formula  space group  theory  near-Fermi-level density of states (DOS, window half-width ≈ 0.2 eV) [states/eV per atom]
monoclinic Ca2Pt6Si  No. 12  HISS  0.249
PbHg2SnS4  Pmmm  optPBE-vdW  0.229